Crystal & Space group & System & Method & Remark & Result \\
\hline
MgGa$_2$ & - & (0001) surface slab, ~10 Å thick, outermost Ga replaced by In & LDA & - & work function Φ 4.3 eV \\
K$_4$AgAu$_3$Zr$_2$S$_8$ & C2 & - & PBEsol & doubtful & hole effective mass (harmonic mean over directions) 0.695 m_0 \\